Computed values

According to r2SCAN+rVV10, a surface Zr atom (bonded to 6 O, and to O of the adsorbate; 1.8 Å below the adsorbate-free surface's top heavy atom) beside the adsorbed product of the step OH* + MeSO3H → O3SMe* + H2O on hydroxylated m-ZrO2(-111) slab with 4.5 bridge-bonded OH per nm² of surface (adsorbate coverage of 0.75 per nm²) (remark: the product may have lower forms) has a shortest Zr-O bond distance of 2.06 angstrom, a d_max(Zr–O) of 2.22 angstrom and a Zr(surface)-O(adsorbate) bond distance of 2.30 angstrom.